Zr2CuAuIn (Cmmm) | DFT (PBEsol) | average DOS within approximately ±0.2 eV of the Fermi level: 0.643 states/eV per atom
TaWMo3Cu (R3m) | DFT (PBEsol) | average DOS within approximately ±0.2 eV of the Fermi level: 0.707 states/eV per atom
Li2Br3 (R-3c), at a pressure of 2 GPa | r2SCAN+D4 | average DOS within approximately ±0.2 eV of the Fermi level: 0.946 states/eV per atom
TiPtSe2Te2 (P-3m1), at a pressure of 2 GPa | WC | average DOS within approximately ±0.2 eV of the Fermi level: 0.588 states/eV per atom | spin polarization around the Fermi energy: 38.82 % | maximum spin magnetic moment on a single atom: 0.263 μB
La2NiSiO6 (P4/mmm), at a pressure of 9 GPa | DFT (PBEsol) (remark: not the ground state) | average DOS within approximately ±0.2 eV of the Fermi level: 0.144 states/eV per atom | spin polarization around the Fermi energy: -57.44 % | maximum spin magnetic moment on a single atom: 0.406 μB
HfMoSe3Te (P3m1), (0001)-plane biaxial strain: +3% | rev-vdW-DF2 | average DOS within approximately ±0.2 eV of the Fermi level: 0.335 states/eV per atom | energy difference ΔE with respect to the unstrained lattice: 15.58 meV/atom | mean in-plane stress (negative in compression): 3.559 GPa
TaPtSi (F-43m) | r2SCAN meta-GGA | average DOS within approximately ±0.2 eV of the Fermi level: 1.153 states/eV per atom | average Fermi velocity: 2.691 10⁵ m/s
HfTi2Ni2Si3 (Pm) | vdW-DF | average DOS within approximately ±0.2 eV of the Fermi level: 0.977 states/eV per atom
InBP2 (R3m) | DFT (PBE) | average DOS within approximately ±0.2 eV of the Fermi level: 0.064 states/eV per atom
SbIn (C2/m), on the lattice of AgIn | DFT (PBE) | average DOS within approximately ±0.2 eV of the Fermi level: 0.496 states/eV per atom | average Fermi velocity: 13.68 10⁵ m/s | directionally averaged bare plasma frequency: 11.58 eV | orientation-averaged ρλ product: 5.687 10⁻¹⁶ Ω m²
Pt4GeSi (P-6m2), at a pressure of 6 GPa | DFT (PBEsol) | average DOS within approximately ±0.2 eV of the Fermi level: 0.482 states/eV per atom
Al | WC | average DOS within approximately ±0.2 eV of the Fermi level: 0.384 states/eV per atom | average Fermi velocity: 14.94 10⁵ m/s
TiMo (C2/m), +1.5% uniaxial deformation along [001] | DFT-LDA | average DOS within approximately ±0.2 eV of the Fermi level: 1.348 states/eV per atom | energy difference ΔE with respect to the unstrained lattice: 1.416 meV/atom | uniaxial tensile stress (negative in compression): 2.417 GPa
rock-salt ZrS | r2SCAN meta-GGA | average DOS within approximately ±0.2 eV of the Fermi level: 0.677 states/eV per atom | average Fermi velocity: 8.090 10⁵ m/s
SrFeCO2 (P4/mmm), +1.5% [001] uniaxial strain, lateral dimensions fixed | DFT (PBEsol) | average DOS within approximately ±0.2 eV of the Fermi level: 0.370 states/eV per atom | spin polarization around the Fermi energy: -6.93 % | maximum spin magnetic moment on a single atom: 2.158 μB
Fe2RuPd (P4/mmm), on the lattice of Fe2CoPd | DFT (PBEsol) | average DOS within approximately ±0.2 eV of the Fermi level: 1.231 states/eV per atom | average Fermi velocity: 2.643 10⁵ m/s | spin polarization around the Fermi energy: -17.84 % | maximum spin magnetic moment on a single atom: 2.359 μB
GeHg2SnO5 (P3m1) | PBE+D3(BJ) | average DOS within approximately ±0.2 eV of the Fermi level: 0.191 states/eV per atom
NbW4 (Fmmm) | DFT (PBEsol) | average DOS within approximately ±0.2 eV of the Fermi level: 0.412 states/eV per atom | directionally averaged bare plasma frequency: 6.942 eV | orientation-averaged ρλ product: 9.113 10⁻¹⁶ Ω m²
LiAg2Sb (Fm-3m) | DFT (PBE) | average DOS within approximately ±0.2 eV of the Fermi level: 0.118 states/eV per atom
Ti3Al5 (Pmmm), (010)-plane biaxial strain: +3% | r2SCAN meta-GGA | average DOS within approximately ±0.2 eV of the Fermi level: 0.598 states/eV per atom
Pb4C3Ge (P-4m2), +2% biaxial strain in the (001) plane, other dimensions held | r2SCAN+D3(BJ) | average DOS within approximately ±0.2 eV of the Fermi level: 0.187 states/eV per atom
Ni6AlGe (P4/mmm), shear strain of +1.2% between the [001] and [110] directions | DFT (PBE) | average DOS within approximately ±0.2 eV of the Fermi level: 0.828 states/eV per atom | spin polarization around the Fermi energy: -39.65 % | maximum spin magnetic moment on a single atom: 0.190 μB | energy difference ΔE with respect to the unstrained lattice: 0.584 meV/atom | shear component of the stress tensor: 1.377 GPa
HfMoN2 (P63/mmc), at a pressure of 4 GPa | DFT (PBEsol) | average DOS within approximately ±0.2 eV of the Fermi level: 0.516 states/eV per atom
FePt2Ni (P4/mmm), +1% uniaxial deformation along [001] | DFT (PBE) | average DOS within approximately ±0.2 eV of the Fermi level: 0.768 states/eV per atom | average Fermi velocity: 3.746 10⁵ m/s | spin polarization around the Fermi energy: -53.36 % | maximum spin magnetic moment on a single atom: 3.122 μB
DyFeNi4 (P-6m2) | DFT (PBEsol) | average DOS within approximately ±0.2 eV of the Fermi level: 1.712 states/eV per atom | spin polarization around the Fermi energy: -72.63 % | maximum spin magnetic moment on a single atom: 4.664 μB
AlBAsSb (R3m), +1.5% (0001) biaxial strain, out-of-plane dimension fixed | PBE+D3(BJ) | average DOS within approximately ±0.2 eV of the Fermi level: 0.168 states/eV per atom | average Fermi velocity: 3.808 10⁵ m/s | energy difference ΔE with respect to the unstrained lattice: 3.585 meV/atom | mean in-plane stress (negative in compression): 1.871 GPa
Re2SSe3, sheet | PBE+SOC | average DOS within approximately ±0.2 eV of the Fermi level: 0.268 states/eV per atom
Au2Ni3Sn2 (C2/m), -0.75% uniaxial strain along [001] | revPBE | average DOS within approximately ±0.2 eV of the Fermi level: 0.696 states/eV per atom
GaBSb2 (P3m1) | DFT (PBEsol) | average DOS within approximately ±0.2 eV of the Fermi level: 0.100 states/eV per atom
L10 MnGa (P4/mmm) | DFT (PBEsol) | average DOS within approximately ±0.2 eV of the Fermi level: 0.488 states/eV per atom | average Fermi velocity: 5.059 10⁵ m/s | spin polarization around the Fermi energy: -29.98 % | maximum spin magnetic moment on a single atom: 2.487 μB
CaZrSb2 (R-3m), on the lattice of CaZrBi2 | DFT (PBEsol) | average DOS within approximately ±0.2 eV of the Fermi level: 0.262 states/eV per atom | average Fermi velocity: 5.375 10⁵ m/s
ZnGeN2 (P-6m2) | PBE+D3(BJ) | average DOS within approximately ±0.2 eV of the Fermi level: 0.387 states/eV per atom | average Fermi velocity: 3.403 10⁵ m/s